DFT results

1. α-Al2O3 (space group R-3c), substitutional C impurity at the Al site next to a substitutional C impurity at the O site, most stable configuration of each charge state: r2SCAN (remark: the supercell may bias an open shell's anisotropy; not checked against measurements) dE_f/dε for biaxial strain in the (001) plane, tension positive, q = 0 60 meV/%, dE_f/dε for uniaxial stress ∥ [100] (ε > 0 in tension, q = 0, min. over orientations) -2 meV/%, rate of change of the formation energy with uniaxial-stress tensile strain along [100], q = 0, highest value over orientations 40 meV/%